- Ba$_2$SiO$_2$S$_2$(010) surface (P2$_1$/m), 12.1 Å film: DFT-HSE06 theoretical band-gap energy 4.4 eV
- NaCaNi$_4$In$_4$ intermetallic (P$\bar{1}$): r²SCAN+rVV10 theoretical band-gap energy 0.0 eV
- rhodium cobalt antimonide (Rh$_2$CoSb) (I4/mmm), (100) surface plane, 3.9 Å film: DFT-PBEsol theoretical band-gap energy 0.0 eV
- PbInClI$_2$ (Cmcm), nanosheet, 3 layers: N12-SX theoretical band-gap energy 2.9 eV